PET-OMAD-S (machine-learned potential) predicts that a neutral Nb-site vacancy (V(Nb)) in 2H-niobium diselenide (24-atom cell, Se-rich growth conditions) (remark: doubtful: it includes the strain energy of another functional's geometry) has an E_form of 2.1 eV.

PBEsol predicts that a (112̄0)-oriented surface of intermetallic Ru₂CoNi [R3̄m, no. 166] (thickness t = 7.8 Å) has a net magnetic moment μ of 0.4 μB per atom.